We ran r2SCAN on Bi2Se3 (P21/m) and found that its calculated largest E_g near the Fermi energy is 1.236 eV and its calculated HOMO-LUMO gap is 1.236 eV. Experiment gives Bi2Se3 (tetradymite type, R-3m) a band gap of 0.28 eV.

When neutral Fe on the Ni site (site 5 of 5) in Mn2FePdNi8 (Amm2) (24-atom cell, μ_i = μ_i(pure element)) is calculated with r2SCAN, the ΔE_f is 0.34 eV.

We ran HSE06 on a neutral Hf interstitial in HfZrSn2S8 (I-4m2) (24-atom cell, μ_i = μ_i(pure element)) and found that its ΔE_f is -0.73 eV.

We ran r2SCAN+SOC on In incorporated on the Zn sublattice in RuZn6 (Fm-3m) (on 1 of 24 sublattice sites) (remark: doubtful: it includes the strain energy of another functional's geometry) and found that its substitution energy is 0.66 eV.